Calculated properties

ZrZnGa (C2/m) by SevenNet-0 (machine-learned potential) → lowest optical-branch frequency at the BZ center (negative for an imaginary mode) 67.26 1/cm
LiAgMoO4 (I-4) by GGA-PBEsol → volume 15.4 Å³/atom
HgZn4Se4Te (Imm2) by Stillinger-Weber (force field) (remark: without LO-TO splitting) → maximum zone-center phonon frequency (no LO-TO splitting) 329 1/cm
KLi4NBr2 (R-3m) by GGA-PBEsol → average electron effective mass 0.35 m_e